Simulation summary

Q: What does DFT (LDA) give for the (0 0 1) facet of lautite (CuAsS) (10.7 Å thick layer)?
A: The D(E) averaged from about 0.2 eV below to about 0.2 eV above EF is 0.428 states/eV per atom.

Task: estimate the DFT-PBEsol result for the (11-20) IrCu surface (R-3m, No. 166) (8.0 Å thick layer).
Answer: D(E) averaged from about 0.2 eV below to about 0.2 eV above EF 1.224 states/eV per atom